Compound; Space group; Theory; Remark; Average electron effective mass [m_e]
ScAlTa₂O₈; I4̄; PBEsol; doubtful; 1.39
CH4N2Se; P21212; LDA; -; 1.26